Computed values

crystal; space group; system; functional; remark; result
TaMo4; #139; tungsten substituting for molybdenum (8-fold site), 1 in 20; hybrid DFT (HSE06); doubtful: it includes the strain energy of another functional's geometry; substitutional energy -0.04 eV
(101)-oriented ReCr2O6 surface; #136; 8.0 Å film; DFT (r2SCAN); -; maximum atom-resolved spin moment 2.496 Bohr magnetons
BaFeO6I; #149; -; DFT (r2SCAN); not the ground state; effective mass of electrons 1.13 m_0
(100)-oriented YRhPO surface; #129; 3.9 Å film; DFT (r2SCAN); doubtful; near-Fermi-level density of states (DOS, window half-width ≈ 0.2 eV) 0.837 states/eV per atom
(110)-oriented Y2ZrAs3 surface; #139; 8.4 Å film; HSEsol; -; WF 3.53 eV
(311)-oriented PtAg3 surface; #221; 3.6 Å film; hybrid DFT (HSE06); doubtful; WF 4.28 eV
V2MnCo9; #123; -; DFT (r2SCAN); doubtful; "near-Fermi-level density of states (DOS, window half-width ≈ 0.4 eV) 0.824 states/eV per atom; spin polarisation near the Fermi level -64.85 %; maximum atom-resolved spin moment 3.586 Bohr magnetons"
Ca3RhFeO6; #167; neutral oxygen-site vacancy, 44-atom cell; DFT (PBEsol); -; "net spin magnetisation per cell 20 Bohr magnetons; maximum atom-resolved spin moment 3.741 Bohr magnetons"